Simulation summary

transition-state theory on rev-vdW-DF2//r2SCAN+rVV10 predicts that the reaction Hf(MeCp)2Me2 → C14H19Hf* + H* (by C-H scission; Hf(MeCp)2Me2 = dimethylbis(methylcyclopentadienyl)hafnium) on bare (111) face of copper (1.48 nm² slab cell, gas phase at 10 Pa) (remark: this method missed its lab check on sticking probabilities; assumes that the H is carried off) has a log10 of the net rate per site in s⁻¹ at 150 °C, ignoring competing reactions of -5.5, a log10 of the net rate per site in s⁻¹ at 250 °C, ignoring competing reactions of -4.6, a log10 of the net rate per site in s⁻¹ at 350 °C, ignoring competing reactions of -3.9 and a log10 of the net rate per site in s⁻¹ at 450 °C, ignoring competing reactions of -3.4.

r2SCAN+rVV10 gives Mo(CO)6 adsorbed on a full inhibitor layer of methanesulfonic acid (bound by MeSO3H → CH3SO3* + ½ H2; 5.6 per nm²) on TiN (100), bare (A = 1.78 nm² per cell) a shortest distance from the molecule's O to an inhibitor's H of 2.55 Å, a precursor Mo height above the top non-hydrogen atom of the undisturbed layer of 4.3 Å and a total Bader charge of the adsorbed molecule of -0.01 e.

transition-state theory on optB88-vdW//r2SCAN+rVV10 gives the reaction Hf(MeCp)2Me(OMe) → C14H19HfO* + H* (by C-H scission; Hf(MeCp)2Me(OMe) = methoxo(methyl)bis(methylcyclopentadienyl)hafnium) on ruthenium (0001) with 100% of its fcc hollows filled by adsorbed H (1.01 nm² slab cell, gas phase at 10 Pa) (remark: r2SCAN+rVV10 missed its lab check on sticking probabilities; another reaction may be faster; crowded by its periodic images) an Arrhenius activation energy for reaction from the adsorbed state (250 °C) of 1.60 eV and a log10(k/s⁻¹) from the adsorbed state at 250 °C of -2.5.

transition-state theory on rev-vdW-DF2//r2SCAN+rVV10 predicts that the reaction [C4H9O3P]* + MoCl5 → Cl* + [C4H9O3P]MoCl4* at a full inhibitor layer of butylphosphonic acid (bound by BuPO3H2 → PC4H10O3* + H*; 2.8 per nm²), less one molecule per cell, on wurtzite CoO(0001) with 5.7 bridging OH per nm² (a model of native cobalt oxide) (1.40 nm² slab cell, gas phase at 10 Pa) (remark: not checked against measurements; a lower path may exist; an electron may have moved between the precursor and the surface; from a constrained structure, not a true saddle; in the adsorbed product the ligand only bridges to the surface; its electronic state is in doubt; the product can fall back, so it assumes a further step that takes 1 s; the reference layer relaxed to a lower form; the top may be a constrained point on the way into the layer; this method nearly closes the oxide's gap; with estimated vibrations) has a log10 of the net rate per site in s⁻¹ at 250 °C, ignoring competing reactions of 0.9, a log10 of the net rate per site in s⁻¹ at 400 °C, ignoring competing reactions of -1.0 and a log10 of the net rate per site in s⁻¹ at 550 °C, ignoring competing reactions of -3.2.

transition-state theory on r2SCAN+rVV10 predicts that the reaction WF6 → WF5* + F* at a full inhibitor layer of bis(dimethylamino)dimethylsilane (bound by SiMe2(NMe2)2 → SiC4H12N* + C2H6N*; 1.3 per nm²) on bare (110) face of tungsten (1.48 nm² slab cell, gas phase at 10 Pa) (remark: not checked against measurements; from a constrained structure, not a true saddle; the inhibitors move aside, over an unknown barrier; the top may be a constrained point on the way into the layer; with estimated vibrations) has a log10 of the first-order pre-exponential factor for reaction of the adsorbed species in s⁻¹ at 400 °C of 14.4 and a log10(k/s⁻¹) from the adsorbed state at 400 °C of 2.1.

transition-state theory on HSE06-D3(BJ)//r2SCAN+rVV10 gives the reaction O-[C3H9Si]* + Ru(acac)3 → O-Ru(acac)2* + [C3H9Si]acac (Ru(acac)3 = tris(acetylacetonato)ruthenium) at a full inhibitor layer of (dimethylamino)trimethylsilane (bound by SiMe3(NMe2) + H* → SiC3H9* + C2H7N; 2.8 per nm²), less one molecule per cell, on a-SiO2 with an OH site density of 4.1 sites/nm² (1.45 nm² slab cell, gas phase at 10 Pa) (remark: not checked against measurements; a higher saddle may lie on the way; crowded by its periodic images; one patch of a glass that a learned potential made; the slab has a lower form; with estimated vibrations) a log10 of the net rate per site in s⁻¹ at 150 °C, ignoring competing reactions of -37.6, a log10 of the net rate per site in s⁻¹ at 250 °C, ignoring competing reactions of -31.3 and a log10 of the net rate per site in s⁻¹ at 350 °C, ignoring competing reactions of -27.0.

rev-vdW-DF2//r2SCAN+rVV10 predicts that the reaction BuSH → SBu* + H* (by S-H scission; BuSH = butanethiol) on hydroxylated monoclinic HfO2(-111), with 2.3 terminal OH and 2.3 bridging OH per nm² (1.31 nm² cell) (remark: r2SCAN+rVV10 missed its lab check on barriers) has an activation energy E_a referenced to the adsorbed state of 0.10 eV and an apparent activation energy relative to the separated reactants of -0.97 eV.